Computed values

Calculations on an O atom (neighbours Ga at 1.82 Å (which has 5 O), In at 2.03 Å (6 O), Zn at 2.25 Å (5 O)) in InGaZnO4 in the amorphous phase (pristine, quenched model 5, 1 eV broadening, energies calibrated against the measured ZnO peak) with r²SCAN with half a core hole (remark: not checked against measurements; a learned potential made the glass) yield a peak cross-section of the O K-edge absorption (1st of 2 peaks) of 1.06 Mb and a peak cross-section of the O K-edge absorption (2nd of 2 peaks) of 0.85 Mb.